aqueous [Zr(OH)3(H2O)3]⁺, octahedral, singlet
functional: B3LYP-D4/C-PCM with 12 explicit outer waters
average zirconium–hydroxide bond distance: 2.008 Å
⟨r(Zr–OH2)⟩: 2.275 Å
mean number of solute–H···OH₂ hydrogen bonds to the outer waters: 8
mean H-bond count with outer waters (solute as acceptor): 3.5